Computed values

According to MACE-MPA-0 (machine-learned potential), SrRhP in P-6m2 has a B0 of 88 GPa.